* tetragonal P4mm KNbO3(001) ferroelectric capacitor with Ir(001) electrodes under short-circuit boundary conditions, 16 cation planes terminated by NbO2 (bottom) and KO (top), fcc Ir strained to the film's in-plane lattice, abrupt, single domain, up-polarized state reached by spontaneous back-switching from down, planes numbered from the bottom electrode: r²SCAN+rVV10 (remark: not checked against measurements) avg. cation Bader charge, cation plane no. 13 2.85 e, avg. cation Bader charge, cation plane no. 14 0.83 e, avg. cation Bader charge, cation plane no. 15 2.80 e, avg. cation Bader charge, cation plane no. 16 0.78 e